Simulation summary

HSE06 with spin-orbit coupling predicts that PbBiO2I in I4mm has a valence-band-edge valley splitting calculated with HSE06 of 24 meV and an offset of the smallest direct gap above the band gap from the HSE06 hybrid functional with spin-orbit interaction of 0.11 eV.
HSE06 with spin-orbit coupling gives Bi2GeTe4 in R-3m a valence-band-edge valley splitting calculated with HSE06 of 0.000 meV.